Crystal & Symmetry & Case & Functional & Remark & Result \\
\hline
cubic diamond (carbon) & - & sulfur–germanium complex (S$_{\mathrm{C}}$–Ge$_{\mathrm{C}}$), charge -1, spin 1/2, about Cs symmetry, nucleus: C with 4 C at 1.51 to 1.59 Å, 4.17 Å from the atom with the most spin, mean of 2 alike & DD-PBE0 on HSE06 geometries & - & A$_{iso}$(¹³C) 23.3 MHz; b(¹³C) (where A∥ = a + 2b) -0.38 MHz; site spin magnetisation (Voronoi-cell integration) 0.014 electrons \\
hexacoordinate site on the (01$\bar{1}$2) face of GaF$_3$ & - & reaction Ga(OCH3)* + 2 F* → Ga vacancy + GaF2(OCH3)(g) at a top Ga atom (originally bonded to 6 F), 2.01 nm² cell & r²SCAN+rVV10 & not checked against measurements; a state may be metastable & desorption energy (E$_{des}$) of the etch product 5.10 eV \\
O adatom on Hf(0001) & - & - & GGA-PBEsol & not checked against measurements & energy change on adsorbing an isolated atom on the surface (negative if bound) -9.452 eV \\
one Au adatom on the clean monoclinic ZrO$_2$($\bar{1}$11) surface & - & - & transition-state theory on PBEsol with r²SCAN+rVV10's prefactor & the same calculation in r2SCAN+rVV10 missed its lab check on barriers & k$_{hop}$,2 per path, second-easiest direction (T = 25 °C) 71000 s⁻¹; k$_{hop}$,2 per path, second-easiest direction (T = 100 °C) 2.3e+06 s⁻¹; k$_{hop}$,2 per path, second-easiest direction (T = 250 °C) 1.2e+08 s⁻¹; k$_{hop}$,2 per path, second-easiest direction (T = 400 °C) 1.1e+09 s⁻¹ \\
w-aluminum nitride & - & zinc–calcium complex (Zn$_{\mathrm{Al}}$–Ca$_{\mathrm{Al}}$), charge -1, spin 1/2, about Cs symmetry, nucleus: Al with 4 N at 1.87 to 1.90 Å, 4.5 Å from the atom with the most spin, mean of 2 alike & r²SCAN on HSE06 geometries & - & ²⁷Al quadrupolar coupling constant 2.43 MHz; site spin magnetisation (Voronoi-cell integration) 0.004 electrons \\
amorphous SiO$_2$ slab bearing 4.1 OH per square nanometer of surface & - & band of the bend of OH bonded to Si (mixed with the Si-O stretch of OH bonded to Si; the 2nd highest in wavenumber of 3 such; one mode per cell) at the reacting site before the step O-H* + O-Hf(OH)3* → (O)2Hf(OH)2* + H2O (earlier: HfCl4 binds at O-H and loses Cl as HCl, then H2O replaces the grafted group's Cl with OH, releasing HCl (three times)), 1.5 nm² cell & rev-vdW-DF2 & not checked against measurements; one small patch, and a learned potential made the glass & out-of-plane IR intensity per cell 2.9 km/mol \\
near-interfacial aluminum vacancy in the Al$_2$O$_3$/Al$_{0.25}$Ga$_{0.75}$N(0001) system & - & 0.8 Å into the Al0.25Ga0.75N from interface 1, the Ga face, (0001), of Al0.25Ga0.75N against Al2O3, at a site bonded to 3 N + 1 O, Fermi level at the VBM of Al0.25Ga0.75N, against fcc Al & HISS & one site in one model; includes a wider rearrangement of the stack; not converged with the cell's size; a hybrid's energy for a metal is a doubtful reference; not checked against measurements & formation energy, charge state +2 4.83 eV; formation energy, charge state +1 6.87 eV \\
non-crystalline In-Ga oxide of metal composition In:Ga = 3:1 & - & In atom (neighbours O at 2.04, 2.05, 2.14 and 2.31 Å; nearest metal Ga at 3.09 Å; 2.71 Å from the defect) at an O vacancy (charge +2; the missing O was bonded to 2 In and 1 Ga; nearest metals Ga at 2.1 Å, In at 2.5 Å, In at 2.7 Å, In at 3.1 Å and In at 3.2 Å) & r²SCAN ΔSCF & not checked against measurements; a learned potential made the glass; without the cell's charged background, about 0.2 eV higher per unit of positive charge & In 3d binding energy relative to the average for indium in the defect-free film 0.73 eV \\
Si(100)-(2×1):F with F–Si–Si–F dimers & - & Si atom (in C6H15O3Si; bonded to 3 O, and to F of the surface) of reacted Si(OEt)4 (split into C6H15FO3Si (with F from the slab, with no bond to the surface) and C2H5O (on Si)), coverage 0.85 per nm² & HSE06 ΔSCF on r²SCAN+rVV10 geometries & its lab check passed, but had no case like this; other products may be lower & Si 2p3/2 core-level binding energy (CLBE, from the surface's pre-adsorption vacuum level, aligned to one measured peak) 108.18 eV; Si 2p3/2 CLS relative to the substrate component 2.46 eV \\
α-aluminum oxide & - & hydrogen–zirconium complex (H$_{\mathrm{i}}$–Zr$_{\mathrm{Al}}$), charge -2, spin 1, about C3 symmetry, nucleus: Al with 6 O at 1.83 to 2.02 Å, 3.44 Å from the atom with the most spin, mean of 3 alike & HSE & the isotropic part lacks core polarization & ²⁷Al Fermi contact coupling A$_{iso}$ 5.73 MHz; ²⁷Al anisotropic hyperfine constant b (A∥ = a + 2b) 0.51 MHz \\
monoclinic hafnia & - & osmium substitutional on hafnium, charge +2, spin 1, about C1 symmetry, nucleus: O with 1 Os at 1.88 Å and 2 Hf at 2.22 to 2.26 Å, 1.88 Å from the atom with the most spin & PBEsol on HSE06 geometries & - & isotropic ¹⁷O hyperfine constant A$_{iso}$ -4.70 MHz; ¹⁷O anisotropic HFCC A$_{aniso}$ (A∥ = A$_{iso}$ + 2A_aniso) -8.27 MHz; ¹⁷O quadrupole coupling constant -4.72 MHz; site spin magnetisation (Voronoi-cell integration) 0.153 electrons \\
hydroxylated (010) surface of β-Ga$_2$O$_3$ with OH densities of 5.8 nm⁻² (terminal) and 5.8 nm⁻² (bridging) & - & C atom (in CH4GaO; bonded to 3 H and Ga) of the adsorbed product of the step O-GaMe2* + H2O → O-GaMe(OH)* + CH4 (earlier: GaMe3 binds at O-H and loses Me as CH4), coverage 0.73 per nm² & r²SCAN+rVV10 & the product may have lower forms & bonded C–H distance 1.09 angstrom; bonded C–Ga distance 1.93 angstrom; height above the topmost non-hydrogen atom of the adsorbate-free surface 1.6 angstrom \\
clean GaN(10$\bar{1}$0) surface & - & ordered monolayer of the thiol C12H23F3S (R-SH → RS* + H*, R = 12,12,12-trifluorododecyl, H* on a surface anion), 3.04 molecules per nm², 1 per cell & BEEF-vdW on rev-vdW-DF2 geometries & not checked against measurements & average reaction energy per adsorbate (uncoated surface and gas as reference, negative = favourable) -3.28 eV \\
a single Zn adatom at a B step (with a triangular microfacet) of Pd(111) & - & - & r²SCAN+rVV10 & this method missed its lab check on barriers; the slab's magnetism may be an artefact & migration barrier on the upper terrace, by hopping 0.135 eV; hop barrier for an adatom attached at the step's foot, moving along the step 0.314 eV; activation energy for hopping down over the step edge, starting at the upper edge 0.446 eV; Ehrlich–Schwoebel barrier for hopping (step-descent saddle energy minus terrace saddle energy) 0.349 eV; E$_a$ for step descent by exchange (initial state at the upper step edge) 0.265 eV; Ehrlich–Schwöbel barrier via atomic exchange (saddle-point energy at the step minus that on the terrace) 0.168 eV \\
reaction NiCp(NO)* → Ni(cyclo[CCHCHCHCH])(NO)* + H* on Si-terminated NiSi2(111) precovered with 15.6 Si per nm² & - & 1.15 nm² cell & RPBE//rev-vdW-DF2 & the surface itself rearranges & E$_{TS}$ − E$_{IS}$, with the adsorbed reactant as initial state 2.12 eV; transition-state energy referenced to the vapor-phase reactant 2.07 eV; change in apparent activation energy relative to the clean surface, both measured from the gas phase 0.85 eV \\
amorphous phase of In-Ga-Zn-O with 2:1:3 cation stoichiometry & - & O atom (bonded to 2 In and 2 Zn; 2.98 Å from the defect) at an O vacancy (charge 0; the missing O was bonded to 2 In and 1 Zn; nearest metals In at 2.0 Å, Zn at 2.3 Å, In at 2.6 Å, Zn at 2.6 Å and In at 3.0 Å) & r²SCAN & such values missed their lab check; a learned potential made the glass; it may ionize in a larger cell & C_Q(¹⁷O) 3.43 MHz; electric field gradient asymmetry parameter 0.11 \\
hydrogen interstitial defect in a-In-Ta-O, In/Ta = 5/1 & - & charge -1, with H bonded to In at 1.87 Å, Ta at 1.92 Å, and 2.27 Å from the nearest O & r²SCAN & a learned potential made the glass; this method's wavenumbers just missed their lab check & top harmonic frequency among the H vibrations 1498 cm⁻¹; Bader charge of the hydrogen atom -0.46 e \\
amorphous phase of In-Ga-Zn-O with 1:2:1 cation stoichiometry & - & O atom (bonded to 1 Ga and 2 Zn at 1.84 to 1.92 Å), defect-free, quenched sample 8 & r²SCAN & such values missed their lab check; a learned potential made the glass & C_Q(¹⁷O) 4.75 MHz; electric field gradient asymmetry parameter 0.37 \\
luzonite Ga$_{0.75}$Al$_{0.25}$As & - & platinum substitutional on aluminum, an ordered alloy & r²SCAN with HSE06 band edges & spin-orbit coupling matters here, and is left out; less sure for a partly filled d or f shell; a charge may not be stable & (2+/+) thermodynamic transition level above the valence band edge 0.09 eV; (2+/+) thermodynamic transition level below the conduction band edge 1.59 eV \\
Hf(CpH) adsorbed on Hf/N-terminated HfN(100) & - & - & RPBE//rev-vdW-DF2 & the same calculation in rev-vdW-DF2 missed its lab check; some starts fell apart, so it may be short-lived & reaction energy of formation from solid hafnium, gaseous CH$_4$ and gaseous H$_2$ 6.97 eV \\
low-density a-InGaZnO$_4$ model with ρ = 5.24 g·cm⁻³ & - & O atom (bonded to 1 In and 2 Ga; 2.55 Å from the defect) at an O vacancy with one H 2.1 Å away (charge -1; as H on metal; the missing O was bonded to 2 Ga and 1 Zn; the metals nearest to the vacant site are Ga at 1.4 Å, Ga at 1.4 Å, Zn at 1.9 Å, Ga at 3.8 Å and In at 3.8 Å) & r²SCAN & not checked against measurements; a learned potential made the glass; metals trap two of the electrons, and in HSE06 such forms are almost never as stable as charge +1; without the cell's charged background, about 0.2 eV higher per unit of positive charge; with the core hole its sign may differ & O 1s binding energy shift in the initial-state approximation, relative to the O mean in the pristine film 0.02 eV; O 1s binding energy shift without final-state effects, relative to the same atom in the absence of the defect -0.15 eV \\
TaAl3 & I4/mmm & D022 structure, in biaxial tension in (110), equal strains in the plane, free along its normal & r²SCAN & - & stored elastic energy when biaxially strained by 0.8% 2.2 meV atom⁻¹; stored elastic energy when biaxially strained by 2% 13.5 meV atom⁻¹; stored elastic energy when biaxially strained by 4% 51.1 meV atom⁻¹; stored elastic energy when biaxially strained by 6% 108.6 meV atom⁻¹; stored elastic energy when biaxially strained by 8% 182.5 meV atom⁻¹; stored elastic energy when biaxially strained by 10% 269.3 meV atom⁻¹ \\
α-quartz germania & P3$_1$21, trigonal & vacancy–hafnium complex (Vac$_{\mathrm{O}}$–Hf$_{\mathrm{Ge}}$), charge +1, spin 1/2, about C1 symmetry, nucleus: Hf with 5 O at 1.88 to 2.40 Å, part of the defect, 4.49 Å from the atom with the most spin & r²SCAN on HSE06 geometries & this charge is never the stable one; the isotropic part lacks core polarization & Hf-177 isotropic HFCC 0.43 MHz; ¹⁷⁷Hf dipolar HFC A$_{dip}$ (A∥ = A$_{iso}$ + 2A_dip) 0.01 MHz \\
silicon nitride (Si$_3$N$_4$) & - & primary Si recoil, β-Si3N4 structure, bonded to 4 N, 182-atom cell at 0 K, kicked along [-0.54 0.06 0.49 -1], 34° from pointing at a bonded neighbour, on a line that passes 0.3 Å from the Si atom 3.0 Å ahead, one trajectory after a recoil of 97.2 eV & r²SCAN molecular dynamics & - & E$_{kin}$ of the PKA at 36.7 fs 3.68 eV; E$_{kin}$ of the PKA at 55.52 fs 0.15 eV; E$_{kin}$ of the PKA at 82.2 fs 0.76 eV; E$_{kin}$ of the PKA at 123.4 fs 1.10 eV; E$_{kin}$ of the PKA at 184.29 fs 0.50 eV; E$_{kin}$ of the PKA at 275.06 fs 0.80 eV \\